crystal & space group & case & method & remark & isotropic ⁶⁹Ga hyperfine coupling a [MHz] & axial ⁶⁹Ga hyperfine coupling b (A∥ = a + 2b) [MHz] \\
\hline
wurtzite GaN & P63mc & Mn on Ga's site next to a vacancy of N, charge -1, spin 2, about C1 symmetry, nucleus: Ga with 4 N at 1.92 to 1.96 Å, 5.36 Å from the atom with the most spin & r²SCAN on HSE06 geometries & may be spin-contaminated; the isotropic part lacks core polarization; in a test radical the isotropic part was over 25% off the all-electron value & -15.2 & -0.41 \\